Simulation summary

Compound; System; Functional; Remark; ¹¹⁵In NMR quadrupolar coupling parameter C_Q [MHz]
low-density amorphous InGaZnO4 (4.75 g/cm³); "In atom (bonded to 4 O and 1 H; to 4 O without the defect; 2.12 Å from the defect) at interstitial H (charge -1; as H on metal; nearest metals Zn at 1.7 Å, In at 2.1 Å, Zn at 2.9 Å, In at 2.9 Å and Ga at 3.3 Å)"; LAK on r2SCAN geometries; "such values missed their lab check, which had only other elements; a learned potential made the glass; usually not the lowest form at this charge"; -256